crystal	symmetry	case	theory	result	measured
ZrV₂H₂	I4̄	-	DFT (PBE)	density 5.90 g/cm³; energy above competing phases 63 meV/atom; cohesive energy 4.58 eV/atom; states at Fermi level 0.38 per eV per atom	-
Sr₂Bi	I4/mmm	-	r2SCAN meta-GGA	density 5.38 g/cm³; energy above competing phases 24 meV/atom; cohesive energy 2.90 eV/atom; states at Fermi level 0.30 per eV per atom	density 5.75 g/cm³ (La2Sb type, X-ray diffraction)
Ba3CdTiN4	P4/nmm	no spin	r2SCAN meta-GGA	density 5.77 g/cm³; cohesive energy 4.36 eV/atom	-
Ir₂SiB	Pnma	-	r2SCAN meta-GGA	density 14.11 g/cm³; energy above competing phases 177 meV/atom; cohesive energy 6.59 eV/atom; states at Fermi level 0.22 per eV per atom	-
K2Ba2W3O12	P1	-	r2SCAN meta-GGA	density 4.66 g/cm³; cohesive energy 6.00 eV/atom	-
HfVO3	R3c	-	r²SCAN+U	density 7.87 g/cm³; energy above competing phases 34 meV/atom	-
Be₂B₃	I4̄	-	DFT (PBE)	density 2.43 g/cm³; energy above competing phases -10 meV/atom; cohesive energy 5.27 eV/atom; states at Fermi level 0.08 per eV per atom	-
monoclinic BaCO₃	-	-	DFT (PBE)	density 4.04 g/cm³; energy above competing phases 10 meV/atom; cohesive energy 6.10 eV/atom	BaCO3 (witherite, Pnma): density 4.31 g/cm³
Bi₂Ge₂Te₅	P3̄m1	-	DFT-LDA	density 7.58 g/cm³	density 7.244 g/cm³ (trigonal, from X-ray cell)
Ag₂CaZrO₄	C2/m	-	DFT (PBE)	density 5.37 g/cm³; energy above competing phases 8 meV/atom; cohesive energy 5.29 eV/atom	-
CoSc₇I₁₂	R3̄	-	r²SCAN+U+rVV10	density 4.87 g/cm³; energy above competing phases -17 meV/atom	-
NaAl₂I₇	Fdd2	-	DFT (PBE)	density 2.17 g/cm³; energy above competing phases -8 meV/atom; cohesive energy 2.54 eV/atom	-
FeTiO₃	P1̄	-	r²SCAN+U	density 4.74 g/cm³; energy above competing phases -18 meV/atom	FeTiO3 (ilmenite, R-3): density 4.7 g/cm³
ordered WTe₁.₅S₀.₅	Pm	-	r²SCAN+rVV10	density 8.93 g/cm³; energy above competing phases 48 meV/atom; cohesive energy 4.83 eV/atom	-
OII-TiO₂	-	treated as non-magnetic	r²SCAN+U	density 5.04 g/cm³	TiO2 (phase not stated): density 4.23 g/cm³ (fully dense)
Ca2Zr2Co3Si3	P4/nmm	-	r2SCAN meta-GGA	density 4.59 g/cm³; energy above competing phases 62 meV/atom; cohesive energy 4.97 eV/atom; states at Fermi level 0.70 per eV per atom	-